First-principles data

We ran r2SCAN+U on CoF$_{2}$ (No. 225) and found that its second-order elastic constant C$_{11}$ is 286 GPa, its second-order elastic constant C$_{12}$ is 64.8 GPa and its second-order elastic constant C$_{44}$ is 26.9 GPa.
We ran DFT (r2SCAN) on Cr$_{2}$Ca$_{3}$H$_{12}$ (No. 164) and found that its V/N is 10 Å³/atom.